{"compound": "MgSn5O6", "space_group": "Cm", "system": "neutral O vacancy (site 2 of 3), 36-atom cell", "method": "PBE+D3(BJ)", "mean outward shift of the defect site's first shell of neighbours [Å]": -0.027, "largest shift of a host atom [Å]": 0.118}
{"compound": "4H-carborundum", "system": "(10-10) slab, 10.7 Å film with H-terminated surfaces", "method": "PET-OMAD-S+D3(BJ) (machine-learned potential)", "surface energy relative to the bulk and H2 molecules [J/m²]": 0.346}